| crystal | symmetry | case | theory | result |
|---|---|---|---|---|
| ZrHfCN | P4/mmm | - | PET-OMat-S (machine-learned potential) | energy of formation -1.43 eV per atom |
| TaSSe | P$\bar{6}$m2 | - | PBE+D3(BJ) | density of states within about 0.2 eV of the Fermi level 0.787 states/eV per atom |
| fluorite-type CoSi$_{2}$ | Fm$\bar{3}$m | - | optB88-vdW | lowest optical phonon at the zone centre (negative if imaginary) 314.5 cm⁻¹ |
| AlCu$_{2}$Ni | Cmmm | +3% equibiaxial strain in (010) | PBE | density of states within about 0.2 eV of the Fermi level 0.541 states/eV per atom; mean Fermi velocity 4.686 10⁵ m/s; energy relative to the unstrained cell 2.917 meV/atom; mean in-plane stress, positive in tension 0.545 GPa |
| WTa$_{2}$N$_{3}$ | P$\bar{6}$2m | - | PBEsol | density 14.66 g/cm³; mean distance to the nearest neighbour 2.050 Å; lattice constant a 5.160 Å; lattice constant c 2.886 Å; mean distance from the W site to its 3 nearest neighbours 1.998 Å |
| MoHfN$_{2}$ | P$\bar{6}$m2 | under uniaxial strain of +0.8% in the [1$\bar{1}$00] direction | PBEsol | mean transverse strain -0.324 % |
| YCe | R$\bar{3}$m | - | r²SCAN | density of states within about 0.2 eV of the Fermi level 2.016 states/eV per atom; mean Fermi velocity 2.176 10⁵ m/s; spin polarisation near the Fermi level 39.67 %; largest spin moment on one atom 1.000 μB |
| TaC | P6$_{3}$/mmc | wurtzite input cell | PBEsol | density of states within about 0.2 eV of the Fermi level 0.436 states/eV per atom; energy relative to the rocksalt structure 225.2 meV/atom |